Calculated properties

[revPBE+D3] alpha-CsCl in Pm-3m, +0.5% biaxial strain in the (111) plane: energy difference ΔE with respect to the unstrained lattice = 0.216 meV atom⁻¹, average in-plane stress (tensile positive) = 0.174 GPa
[LDA] NaCl-type NaH, uniaxial strain ε = +2.4% along [001]: energy difference ΔE with respect to the unstrained lattice = 1.139 meV atom⁻¹, σ (uniaxial, tension positive) = 1.138 GPa